We ran DFT-LDA on a neutral As vacancy in luzonite-type In3GaAs4 in P-43m (32-atom cell) and found that its average outward relaxation of the first-neighbor shell around the defect is -0.219 Å and its largest displacement magnitude among host-lattice atoms is 0.474 Å.